With DD-PBE0 on HSE06 geometries, we obtain for C on N's site next to Zr on Al's site in wurtzite AlN in P63mc (charge -1, spin 1/2, about Cs symmetry, nucleus: Al with 4 N at 1.84 to 1.90 Å, 3.22 Å from the atom with the most spin, mean of 2 alike) (remark: the isotropic part lacks core polarization) a ²⁷Al Fermi contact coupling A_iso of 46.5 MHz and an axial part b of the aluminum-27 hyperfine interaction (A∥ = A_iso + 2b) of 2.18 MHz.